First-principles data

Calculations on Hf3Pt2Ag3 (space group P-62m) with DFT (PBEsol) yield a bulk modulus of 146 GPa. Calculations on Ta5W4Zn (space group P4/mmm, #123) with DFT (PBEsol) yield a bulk modulus of 239 GPa.